{"formula": "slab model of the tetragonal HfO2 (101) surface (P42/nmc, free-standing, 6 cation layers)", "case": "indexing cell 3.6 Å × 3.6 Å × 5.2 Å, H2O uptake of 2 per 45 Å² per side", "xc": "r2SCAN+rVV10", "remark": "not checked against measurements; sensitive to the arrangement of H", "eff. coordination no., cation layer 1 from the higher-vacuum-level side": 6.3, "eff. coordination no., cation layer 2 from the higher-vacuum-level side": 6.4, "eff. coordination no., cation layer 3 from the higher-vacuum-level side": 6.5, "eff. coordination no., cation layer 4 from the higher-vacuum-level side": 6.6, "eff. coordination no., cation layer 5 from the higher-vacuum-level side": 6.4, "eff. coordination no., cation layer 6 from the higher-vacuum-level side": 6.3}
{"formula": "a free-standing (11-20) film of 6 cation layers cut from α (corundum, R-3c) Al2O3", "case": "indexed on a 4.8 × 4.8 × 13.0 Å cell, with 4 HF taken up on each face per 36 Å² cell", "xc": "r2SCAN+rVV10", "remark": "not checked against measurements", "layer-resolved ECoN averaged over both slab faces, cation layer 1 from the surface": 5.6, "layer-resolved ECoN averaged over both slab faces, cation layer 2 from the surface": 5.8, "layer-resolved ECoN averaged over both slab faces, cation layer 3 from the surface": 5.8}
{"formula": "a free-standing (010) film of 8 cation layers cut from antipolar orthorhombic (Pbca) Hf0.5Zr0.5O2", "case": "indexed on a 10.0 × 5.2 × 5.1 Å cell, Hf and Zr in alternate planes, bare", "xc": "r2SCAN+rVV10", "remark": "not checked against measurements", "eff. coordination no., cation layer 1 from the higher-vacuum-level side": 5.1, "eff. coordination no., cation layer 2 from the higher-vacuum-level side": 6.7, "eff. coordination no., cation layer 3 from the higher-vacuum-level side": 6.9, "eff. coordination no., cation layer 4 from the higher-vacuum-level side": 6.8, "eff. coordination no., cation layer 5 from the higher-vacuum-level side": 6.9, "eff. coordination no., cation layer 6 from the higher-vacuum-level side": 6.8}
{"formula": "vacuum-separated ZrO2 (001) slab containing 5 cation planes and constructed from the non-centrosymmetric orthorhombic structure (space group Pca2_1)", "case": "polar axis along c, clean surfaces, labeled by the as-cut polarization", "xc": "r2SCAN+rVV10", "remark": "not checked against measurements; the film left that phase as it relaxed, and what it became depends on the search", "ECN of cation layer 1 from the P+ surface": 4.8, "ECN of cation layer 2 from the P+ surface": 6.2, "ECN of cation layer 3 from the P+ surface": 6.6, "ECN of cation layer 4 from the P+ surface": 6.6, "ECN of cation layer 5 from the P+ surface": 4.9}
{"formula": "free-standing wz-ZnO(0001) (bulk space group P6_3mc, thickness of 4 cation layers)", "case": "2×2 cell, with 1 × (O²⁻ added on the positive face and O²⁻ taken off on the negative face) per 36 Å² cell", "xc": "r2SCAN+rVV10", "remark": "not checked against measurements", "ECN of cation layer 1 from the P+ surface": 3.7, "ECN of cation layer 2 from the P+ surface": 4.0, "ECN of cation layer 3 from the P+ surface": 4.0, "ECN of cation layer 4 from the P+ surface": 3.2}
{"formula": "a free-standing (001) film of 5 cation layers cut from rutile (P42/mnm) SnO2", "case": "bare", "xc": "r2SCAN+rVV10", "remark": "not checked against measurements", "layer-resolved ECoN averaged over both slab faces, cation layer 1 from the surface": 4.0, "layer-resolved ECoN averaged over both slab faces, cation layer 2 from the surface": 5.9, "layer-resolved ECoN averaged over both slab faces, cation layer 3 from the surface": 6.0}
{"formula": "free-standing (100)-oriented anatase TiO2 film (I41/amd, 8 cation layers thick)", "case": "2×1 cell, with 4 × (O replaced by 2 F) on each face per 72 Å² cell", "xc": "r2SCAN+rVV10", "remark": "not checked against measurements", "layer-resolved ECoN averaged over both slab faces, cation layer 1 from the surface": 5.5, "layer-resolved ECoN averaged over both slab faces, cation layer 2 from the surface": 5.9, "layer-resolved ECoN averaged over both slab faces, cation layer 3 from the surface": 5.9, "layer-resolved ECoN averaged over both slab faces, cation layer 4 from the surface": 6.0}
{"formula": "free-standing α-Ga2O3 in the corundum structure (R-3c, (0001) slab, thickness = 6 cation layers)", "case": "indexing cell 5.0 Å × 5.0 Å × 13.4 Å, HF uptake of 1 per 22 Å² per side", "xc": "r2SCAN+rVV10", "remark": "not checked against measurements", "layer-resolved ECoN averaged over both slab faces, cation layer 1 from the surface": 4.8, "layer-resolved ECoN averaged over both slab faces, cation layer 2 from the surface": 5.7, "layer-resolved ECoN averaged over both slab faces, cation layer 3 from the surface": 5.7}
{"formula": "10-cation-layer free-standing (110) slab of NaCl-type AlN (Fm-3m)", "case": "zero adsorbate coverage", "xc": "r2SCAN+rVV10", "remark": "not checked against measurements", "layer-resolved ECoN averaged over both slab faces, cation layer 1 from the surface": 3.9, "layer-resolved ECoN averaged over both slab faces, cation layer 2 from the surface": 5.75, "layer-resolved ECoN averaged over both slab faces, cation layer 3 from the surface": 6.0, "layer-resolved ECoN averaged over both slab faces, cation layer 4 from the surface": 6.0, "layer-resolved ECoN averaged over both slab faces, cation layer 5 from the surface": 6.0}